First-principles data

Task: estimate the DFT-PBEsol result for ScGa2Al2N5 (R3m).
Answer: lattice constant a 3.189 Å, lattice constant c 39.40 Å, density 4.429 g/cm³, mean distance to the nearest neighbour 1.933 Å, shortest distance from N to its first shell of neighbours 1.891 Å and longest distance from N to its first shell of neighbours 2.119 Å

Task: estimate the DFT (LDA) result for the Mn-Fe-Pd compound Mn$_{2}$FePd$_{3}$ (Cmmm, No. 65) ([100], [001] shear strain component = +1.8%).
Answer: density of states within about 0.2 eV of the Fermi level 1.093 states/eV per atom, spin polarisation near the Fermi level -20.43 %, largest spin moment on one atom 3.248 μB, energy relative to the unstrained cell 1.454 meV/atom and shear stress 1.955 GPa